Relaxed structures from a DFT study of an ordered alloy with B on 1 of 8 N sites in TiN (Fm-3m); neutral Ti8N7B cell of symmetry Fm-3m, in tension along [100]

They can include metastable forms, forms that only their symmetry keeps from distorting, and reference structures, such as a clean host or a free molecule. Many lattices were held, and may come from another functional.

The crystal with its guest (Ti8N7B), relaxed in r2SCAN with the lattice free:
{"group": "Fm-3m", "cell": {"a": 8.522}, "sites": [["B", "4b", 0, 0, 0.5], ["N", "4a", 0, 0, 0], ["N", "24d", 0, 0.25, 0.25], ["Ti", "8c", 0.25, 0.25, 0.25], ["Ti", "24e", 0, 0, 0.2496]]}

The crystal with its guest (Ti8N7B), relaxed in r2SCAN with its tensile strain held at 1% and its other strains free:
{"group": "I4/mmm", "cell": {"a": 6.015, "c": 8.608}, "sites": [["B", "2a", 0, 0, 0], ["N", "2b", 0, 0, 0.5], ["N", "4c", 0, 0.5, 0], ["N", "8f", 0.25, 0.25, 0.25], ["Ti", "4d", 0, 0.5, 0.25], ["Ti", "4e", 0, 0, 0.2497], ["Ti", "8h", 0.2493, 0.2493, 0.5]]}

The crystal with its guest (Ti8N7B), relaxed in r2SCAN with its tensile strain held at 2.5% and its other strains free:
{"group": "I4/mmm", "cell": {"a": 5.999, "c": 8.736}, "sites": [["B", "2a", 0, 0, 0], ["N", "2b", 0, 0, 0.5], ["N", "4c", 0, 0.5, 0], ["N", "8f", 0.25, 0.25, 0.25], ["Ti", "4d", 0, 0.5, 0.25], ["Ti", "4e", 0, 0, 0.2483], ["Ti", "8h", 0.2488, 0.2488, 0.5]]}

The crystal with its guest (Ti8N7B), relaxed in r2SCAN with its tensile strain held at 5% and its other strains free:
{"group": "I4/mmm", "cell": {"a": 5.977, "c": 8.949}, "sites": [["B", "2a", 0, 0, 0], ["N", "2b", 0, 0, 0.5], ["N", "4c", 0, 0.5, 0], ["N", "8f", 0.25, 0.25, 0.25], ["Ti", "4d", 0, 0.5, 0.25], ["Ti", "4e", 0, 0, 0.2455], ["Ti", "8h", 0.2481, 0.2481, 0.5]]}

The crystal with its guest (Ti8N7B), relaxed in r2SCAN with its tensile strain held at 7.5% and its other strains free:
{"group": "I4/mmm", "cell": {"a": 5.956, "c": 9.162}, "sites": [["B", "2a", 0, 0, 0], ["N", "2b", 0, 0, 0.5], ["N", "4c", 0, 0.5, 0], ["N", "8f", 0.25, 0.25, 0.25], ["Ti", "4d", 0, 0.5, 0.25], ["Ti", "4e", 0, 0, 0.2424], ["Ti", "8h", 0.2475, 0.2475, 0.5]]}

The crystal with its guest (Ti8N7B), relaxed in r2SCAN with its tensile strain held at 10% and its other strains free:
{"group": "I4/mmm", "cell": {"a": 5.935, "c": 9.375}, "sites": [["B", "2a", 0, 0, 0], ["N", "2b", 0, 0, 0.5], ["N", "4c", 0, 0.5, 0], ["N", "8f", 0.25, 0.25, 0.25], ["Ti", "4d", 0, 0.5, 0.25], ["Ti", "4e", 0, 0, 0.2379], ["Ti", "8h", 0.2467, 0.2467, 0.5]]}

The crystal with its guest (Ti8N7B), relaxed in r2SCAN with its tensile strain held at 12.5% and its other strains free:
{"group": "I4/mmm", "cell": {"a": 5.915, "c": 9.588}, "sites": [["B", "2a", 0, 0, 0], ["N", "2b", 0, 0, 0.5], ["N", "4c", 0, 0.5, 0], ["N", "8f", 0.25, 0.25, 0.25], ["Ti", "4d", 0, 0.5, 0.25], ["Ti", "4e", 0, 0, 0.2328], ["Ti", "8h", 0.2463, 0.2463, 0.5]]}

The crystal with its guest (Ti8N7B), relaxed in r2SCAN with its tensile strain held at 17.5% and its other strains free:
{"group": "I4/mmm", "cell": {"a": 5.876, "c": 10.014}, "sites": [["B", "2a", 0, 0, 0], ["N", "2b", 0, 0, 0.5], ["N", "4c", 0, 0.5, 0], ["N", "8f", 0.25, 0.25, 0.25], ["Ti", "4d", 0, 0.5, 0.25], ["Ti", "4e", 0, 0, 0.2247], ["Ti", "8h", 0.2454, 0.2454, 0.5]]}

The crystal with its guest (Ti8N7B), relaxed in r2SCAN with its tensile strain held at 20% and its other strains free:
{"group": "I4/mmm", "cell": {"a": 5.858, "c": 10.227}, "sites": [["B", "2a", 0, 0, 0], ["N", "2b", 0, 0, 0.5], ["N", "4c", 0, 0.5, 0], ["N", "8f", 0.25, 0.25, 0.25], ["Ti", "4d", 0, 0.5, 0.25], ["Ti", "4e", 0, 0, 0.2217], ["Ti", "8h", 0.245, 0.245, 0.5]]}

The crystal with its guest (Ti8N7B), relaxed in r2SCAN with its tensile strain held at 15% and its other strains free:
{"group": "I4/mmm", "cell": {"a": 5.895, "c": 9.801}, "sites": [["B", "2a", 0, 0, 0], ["N", "2b", 0, 0, 0.5], ["N", "4c", 0, 0.5, 0], ["N", "8f", 0.25, 0.25, 0.25], ["Ti", "4d", 0, 0.5, 0.25], ["Ti", "4e", 0, 0, 0.2287], ["Ti", "8h", 0.2458, 0.2458, 0.5]]}

The crystal with its guest (Ti8N7B), relaxed in PBEsol with the lattice free:
{"group": "Fm-3m", "cell": {"a": 8.465}, "sites": [["B", "4a", 0, 0, 0], ["N", "4b", 0, 0, 0.5], ["N", "24d", 0, 0.25, 0.25], ["Ti", "8c", 0.25, 0.25, 0.25], ["Ti", "24e", 0, 0, 0.2516]]}

The crystal with its guest (Ti8N7B), relaxed in PBEsol with its tensile strain held at 1% and its other strains free:
{"group": "I4/mmm", "cell": {"a": 5.976, "c": 8.55}, "sites": [["B", "2a", 0, 0, 0], ["N", "2b", 0, 0, 0.5], ["N", "4c", 0, 0.5, 0], ["N", "8f", 0.25, 0.25, 0.25], ["Ti", "4d", 0, 0.5, 0.25], ["Ti", "4e", 0, 0, 0.251], ["Ti", "8h", 0.2482, 0.2482, 0.5]]}

The crystal with its guest (Ti8N7B), relaxed in PBEsol with its tensile strain held at 2.5% and its other strains free:
{"group": "I4/mmm", "cell": {"a": 5.961, "c": 8.677}, "sites": [["B", "2a", 0, 0, 0], ["N", "2b", 0, 0, 0.5], ["N", "4c", 0, 0.5, 0], ["N", "8f", 0.25, 0.25, 0.25], ["Ti", "4d", 0, 0.5, 0.25], ["Ti", "4e", 0, 0, 0.2499], ["Ti", "8h", 0.2478, 0.2478, 0.5]]}

The crystal with its guest (Ti8N7B), relaxed in PBEsol with its tensile strain held at 5% and its other strains free:
{"group": "I4/mmm", "cell": {"a": 5.94, "c": 8.888}, "sites": [["B", "2a", 0, 0, 0], ["N", "2b", 0, 0, 0.5], ["N", "4c", 0, 0.5, 0], ["N", "8f", 0.25, 0.25, 0.25], ["Ti", "4d", 0, 0.5, 0.25], ["Ti", "4e", 0, 0, 0.2476], ["Ti", "8h", 0.2472, 0.2472, 0.5]]}

The crystal with its guest (Ti8N7B), relaxed in PBEsol with its tensile strain held at 7.5% and its other strains free:
{"group": "I4/mmm", "cell": {"a": 5.921, "c": 9.1}, "sites": [["B", "2a", 0, 0, 0], ["N", "2b", 0, 0, 0.5], ["N", "4c", 0, 0.5, 0], ["N", "8f", 0.25, 0.25, 0.25], ["Ti", "4d", 0, 0.5, 0.25], ["Ti", "4e", 0, 0, 0.2447], ["Ti", "8h", 0.2466, 0.2466, 0.5]]}

The crystal with its guest (Ti8N7B), relaxed in PBEsol with its tensile strain held at 10% and its other strains free:
{"group": "I4/mmm", "cell": {"a": 5.902, "c": 9.312}, "sites": [["B", "2a", 0, 0, 0], ["N", "2b", 0, 0, 0.5], ["N", "4c", 0, 0.5, 0], ["N", "8f", 0.25, 0.25, 0.25], ["Ti", "4d", 0, 0.5, 0.25], ["Ti", "4e", 0, 0, 0.2408], ["Ti", "8h", 0.246, 0.246, 0.5]]}

The crystal with its guest (Ti8N7B), relaxed in PBEsol with its tensile strain held at 12.5% and its other strains free:
{"group": "I4/mmm", "cell": {"a": 5.883, "c": 9.523}, "sites": [["B", "2a", 0, 0, 0], ["N", "2b", 0, 0, 0.5], ["N", "4c", 0, 0.5, 0], ["N", "8f", 0.25, 0.25, 0.25], ["Ti", "4d", 0, 0.5, 0.25], ["Ti", "4e", 0, 0, 0.2357], ["Ti", "8h", 0.2454, 0.2454, 0.5]]}

The crystal with its guest (Ti8N7B), relaxed in PBEsol with its tensile strain held at 17.5% and its other strains free:
{"group": "I4/mmm", "cell": {"a": 5.844, "c": 9.947}, "sites": [["B", "2a", 0, 0, 0], ["N", "2b", 0, 0, 0.5], ["N", "4c", 0, 0.5, 0], ["N", "8f", 0.25, 0.25, 0.25], ["Ti", "4d", 0, 0.5, 0.25], ["Ti", "4e", 0, 0, 0.2266], ["Ti", "8h", 0.2446, 0.2446, 0.5]]}

The crystal with its guest (Ti8N7B), relaxed in PBEsol with its tensile strain held at 15% and its other strains free:
{"group": "I4/mmm", "cell": {"a": 5.863, "c": 9.735}, "sites": [["B", "2a", 0, 0, 0], ["N", "2b", 0, 0, 0.5], ["N", "4c", 0, 0.5, 0], ["N", "8f", 0.25, 0.25, 0.25], ["Ti", "4d", 0, 0.5, 0.25], ["Ti", "4e", 0, 0, 0.2312], ["Ti", "8h", 0.245, 0.245, 0.5]]}

The crystal with its guest (TiN), relaxed in PBEsol with its tensile strain held at 8.75% and its other strains free:
{"group": "I4/mmm", "cell": {"a": 5.871, "c": 9.143}, "sites": [["N", "2a", 0, 0, 0], ["N", "2b", 0, 0, 0.5], ["N", "4c", 0, 0.5, 0], ["N", "8f", 0.25, 0.25, 0.25], ["Ti", "4d", 0, 0.5, 0.25], ["Ti", "4e", 0, 0, 0.2607], ["Ti", "8h", 0.2493, 0.2493, 0]]}

The crystal with its guest (Ti8N7B), relaxed in RPBE with the lattice free:
{"group": "Fm-3m", "cell": {"a": 8.604}, "sites": [["B", "4b", 0, 0, 0.5], ["N", "4a", 0, 0, 0], ["N", "24d", 0, 0.25, 0.25], ["Ti", "8c", 0.25, 0.25, 0.25], ["Ti", "24e", 0, 0, 0.2493]]}

The crystal with its guest (Ti8N7B), relaxed in RPBE with its tensile strain held at 1% and its other strains free:
{"group": "I4/mmm", "cell": {"a": 6.072, "c": 8.69}, "sites": [["B", "2a", 0, 0, 0], ["N", "2b", 0, 0, 0.5], ["N", "4c", 0, 0.5, 0], ["N", "8f", 0.25, 0.25, 0.25], ["Ti", "4d", 0, 0.5, 0.25], ["Ti", "4e", 0, 0, 0.25], ["Ti", "8h", 0.249, 0.249, 0.5]]}

The crystal with its guest (Ti8N7B), relaxed in RPBE with its tensile strain held at 2.5% and its other strains free:
{"group": "I4/mmm", "cell": {"a": 6.056, "c": 8.819}, "sites": [["B", "2a", 0, 0, 0], ["N", "2b", 0, 0, 0.5], ["N", "4c", 0, 0.5, 0], ["N", "8f", 0.25, 0.25, 0.25], ["Ti", "4d", 0, 0.5, 0.25], ["Ti", "4e", 0, 0, 0.2485], ["Ti", "8h", 0.2485, 0.2485, 0.5]]}

The crystal with its guest (Ti8N7B), relaxed in RPBE with its tensile strain held at 5% and its other strains free:
{"group": "I4/mmm", "cell": {"a": 6.032, "c": 9.034}, "sites": [["B", "2a", 0, 0, 0], ["N", "2b", 0, 0, 0.5], ["N", "4c", 0, 0.5, 0], ["N", "8f", 0.25, 0.25, 0.25], ["Ti", "4d", 0, 0.5, 0.25], ["Ti", "4e", 0, 0, 0.2455], ["Ti", "8h", 0.2477, 0.2477, 0.5]]}

The crystal with its guest (Ti8N7B), relaxed in RPBE with its tensile strain held at 7.5% and its other strains free:
{"group": "I4/mmm", "cell": {"a": 6.011, "c": 9.249}, "sites": [["B", "2a", 0, 0, 0], ["N", "2b", 0, 0, 0.5], ["N", "4c", 0, 0.5, 0], ["N", "8f", 0.25, 0.25, 0.25], ["Ti", "4d", 0, 0.5, 0.25], ["Ti", "4e", 0, 0, 0.242], ["Ti", "8h", 0.247, 0.247, 0.5]]}

The crystal with its guest (Ti8N7B), relaxed in RPBE with its tensile strain held at 10% and its other strains free:
{"group": "I4/mmm", "cell": {"a": 5.99, "c": 9.464}, "sites": [["B", "2a", 0, 0, 0], ["N", "2b", 0, 0, 0.5], ["N", "4c", 0, 0.5, 0], ["N", "8f", 0.25, 0.25, 0.25], ["Ti", "4d", 0, 0.5, 0.25], ["Ti", "4e", 0, 0, 0.2376], ["Ti", "8h", 0.2464, 0.2464, 0.5]]}

The crystal with its guest (Ti8N7B), relaxed in RPBE with its tensile strain held at 12.5% and its other strains free:
{"group": "I4/mmm", "cell": {"a": 5.969, "c": 9.679}, "sites": [["B", "2a", 0, 0, 0], ["N", "2b", 0, 0, 0.5], ["N", "4c", 0, 0.5, 0], ["N", "8f", 0.25, 0.25, 0.25], ["Ti", "4d", 0, 0.5, 0.25], ["Ti", "4e", 0, 0, 0.2325], ["Ti", "8h", 0.2458, 0.2458, 0.5]]}

The crystal with its guest (Ti8N7B), relaxed in RPBE with its tensile strain held at 17.5% and its other strains free:
{"group": "I4/mmm", "cell": {"a": 5.928, "c": 10.11}, "sites": [["B", "2a", 0, 0, 0], ["N", "2b", 0, 0, 0.5], ["N", "4c", 0, 0.5, 0], ["N", "8f", 0.25, 0.25, 0.25], ["Ti", "4d", 0, 0.5, 0.25], ["Ti", "4e", 0, 0, 0.2246], ["Ti", "8h", 0.245, 0.245, 0.5]]}

The crystal with its guest (Ti8N7B), relaxed in RPBE with its tensile strain held at 15% and its other strains free:
{"group": "I4/mmm", "cell": {"a": 5.948, "c": 9.894}, "sites": [["B", "2a", 0, 0, 0], ["N", "2b", 0, 0, 0.5], ["N", "4c", 0, 0.5, 0], ["N", "8f", 0.25, 0.25, 0.25], ["Ti", "4d", 0, 0.5, 0.25], ["Ti", "4e", 0, 0, 0.2285], ["Ti", "8h", 0.2454, 0.2454, 0.5]]}
